crystal	space group	system	method	remark	net magnetic moment μ [μB/atom]	experiment
CrSeI	P21/m	-	r²SCAN+rVV10	-	1.0	-
CsCo₂S₂	I4/mmm	-	r2SCAN	-	0.4	-
(1 1 0) Cs₂NaTiF₆ surface	Fm3̄m	9.3 Å thick film	HISS	-	0.1	-
(0001) triiron silicide surface	P6₃/mmc	8.1 Å thick film	rVV10	-	1.5	-
Ti₈Mn₂Co₅Rh	I4/mmm	-	PBEsol	doubtful	0.1	-
TiVFeCo	F-43m	(110) surface, 4.1 Å film	r2SCAN	doubtful	0.0	-
(1 0 0) Co₂AgCu surface	I4/mmm	8.9 Å thick film	HSE06	doubtful: the cells may be in different spin or electronic states, so their differences needn't come from the stated change	1.0	-
(1 0 0) V₅Pd surface	C2/m	4.4 Å thick film	r²SCAN+D3(BJ)	doubtful	1.4	-
NaTbS₂	R3̄m	-	HISS	-	1.5	-
Cs4RhO4	I4/m	(100) surface, 4.3 Å film	PBEsol	not the ground state	0.3	-
(0 0 1) Gd₂SCl₄ surface	C2/c	3.4 Å thick film	HSE06	-	2.0	-
VSnPt2Se8	C2/m	-	rVV10	-	0.1	-
NbFeSe₂	P2₁/c	atomically thin sheet, 2-layer stack	rVV10	-	0.5	-
(1 0 0) UPTe surface	I4/mmm	4.0 Å thick film	HSE06	-	0.8	-
MgCu3O4	Cmmm	-	SOGGA	-	0.2	-
Cs4IrO4	C2/m	-	PBEsol	-	0.3	-
vanadium(IV) selenide	Cmce	-	LDA	-	0.3	-
Fe6IrSn	C2/m	-	r2SCAN	-	2.2	-
Mn2Ga5	P4/mbm	(100) surface, 8.7 Å film	PBEsol	-	0.7	-
ScIn₂CrO₆	R3	-	AM05	-	0.3	-
(1 0 0) YFe₄Ge₂ surface	P4₂/mnm	3.6 Å thick film	PBEsol	-	1.0	-
GdCo2B2	I4/mmm	-	HSE06	-	1.4	saturation moment per atom = 1.4 μB (single crystal)
(0 0 1) ErTiGe surface	P4/nmm	7.6 Å thick film	LDA+U	-	0.8	-
(1 0 0) GdPdSb₂ surface	P4/nmm	8.8 Å thick film	HSE06	-	1.9	-